B3LYP-D4/C-PCM run on the transition state in the aqueous cleavage of the Ti-O bond of Ti(OH)3-OTi(OH)3 (a cluster model of TiO2) by OH⁻, 6 further explicit waters, etchant at 1 mol/L, hydrolysis; at this point: Ti-O breaks finished: Ti–O(leaving group) distance = 2.778 Å, abs(ν_imag) = 64 cm^-1